Calculated properties

[isotropic Eliashberg theory in PBEsol] Ir2Mg3H5 (Cm): isotropic Migdal–Eliashberg critical temperature = 0.1 K
[isotropic Eliashberg theory in PBEsol] GaAgBa2 (Amm2): isotropic Migdal–Eliashberg critical temperature = 1.8 K
[isotropic Eliashberg theory in PBEsol] Cu3Ta4 (P6/mmm): isotropic Migdal–Eliashberg critical temperature = 1.6 K
[isotropic Eliashberg theory in PBEsol] In2Mg (I4/mmm): isotropic Migdal–Eliashberg critical temperature = 2.0 K
[isotropic Eliashberg theory in PBEsol] Li2Na (Fd-3m): isotropic Migdal–Eliashberg critical temperature = 0.0 K
[isotropic Eliashberg theory in PBEsol] Mo3B2 (P4/mbm): isotropic Migdal–Eliashberg critical temperature = 5.0 K
[isotropic Eliashberg theory in PBEsol] Cu5Ca (P6/mmm): isotropic Migdal–Eliashberg critical temperature = 0.0 K
[isotropic Eliashberg theory in PBEsol] LaCaSi4 (I-4m2): isotropic Migdal–Eliashberg critical temperature = 1.0 K
[isotropic Eliashberg theory in PBEsol] AuBa3 (P-3m1): isotropic Migdal–Eliashberg critical temperature = 0.0 K
[isotropic Eliashberg theory in PBEsol] In2TaTi3C2 (P3m1): isotropic Migdal–Eliashberg critical temperature = 0.0 K
[isotropic Eliashberg theory in PBEsol] Heusler LuPd2In (Fm-3m): isotropic Migdal–Eliashberg critical temperature = 0.3 K
[isotropic Eliashberg theory in r2SCAN] Rh4CaSr (F-43m): isotropic Migdal–Eliashberg critical temperature = 17.5 K
[isotropic Eliashberg theory in PBEsol] Ra2Na3K (P63/mmc): isotropic Migdal–Eliashberg critical temperature = 0.0 K
[isotropic Eliashberg theory in PBEsol] BiThPo (P4/nmm): isotropic Migdal–Eliashberg critical temperature = 0.0 K
[isotropic Eliashberg theory in PBEsol] BeCu3Li2 (P4/mmm): isotropic Migdal–Eliashberg critical temperature = 0.0 K
[isotropic Eliashberg theory in PBEsol] ThSb2 (P4/nmm): isotropic Migdal–Eliashberg critical temperature = 0.0 K